HISS run on N on O's site in amorphous In-Ga-Zn oxide (In:Ga:Zn = 3:1:1), at an O site originally bonded to Zn at 1.92 Å, In at 2.06 Å, In at 2.08 Å (remark: a learned potential made the glass; not checked against measurements, and a related check on crystals missed; one site in one model) finished: transition level below conduction band (+1/-1) = 1.00 eV, transition level above valence band (+1/-1) = 2.03 eV
r²SCAN run on interstitial O in amorphous InGaZnO4, at a site where it rests at charge 0 as a peroxide ion, with O bonded to Ga at 1.88 Å, Zn at 2.07 Å, and O bonded to Zn at 2.00 Å, Zn at 2.22 Å (remark: a learned potential made the glass; not checked against measurements, and a related check on crystals missed; a single hole may be bound too weakly; one site in one model) finished: transition level below conduction band (0/-1) = 0.64 eV, transition level above valence band (0/-1) = 0.80 eV